WHfO4 in No. 14 | LDA | N(E) within ~0.4 eV of EF 0.555 states/eV per atom
hexagonal CrSi2, under uniaxial strain of +2% in the [0001] direction | HSE06 | computed minimum direct energy gap 1.665 eV [lab value: unstrained CrSi2 (P6222): smallest direct gap 0.67 eV (optical absorption)]
TaCl2I2 in No. 71 | PET-OMat-S+D3(BJ) (machine-learned potential) | mean atomic volume 29.9 Å^3/atom
Zn3Be3S4Se2 in No. 8, under uniaxial strain of +1% in the [001] direction | PBE | directional harmonic mean hole mass ⟨1/mh*⟩⁻¹ 0.424 m₀ | elastic strain energy 0.604 meV per atom | uniaxial stress (+ tensile, − compressive) 1.148 GPa
WSSe, 2D sheet | HSE06 (remark: doubtful) | ionization potential 6.18 eV
Pt2NCl in No. 77, (001) biaxial strain, ε = +0.5% | PBE | mean atomic volume 21.1 Å^3/atom
AlInSc2O6 in No. 8 | MACE-MPA-0 (machine-learned potential) | mean atomic volume 11.9 Å^3/atom
Mo2NbTa in No. 35 | MACE-MPA-0 (machine-learned potential) | lowest ω_opt(Γ) (< 0 if imaginary) 87.92 cm-1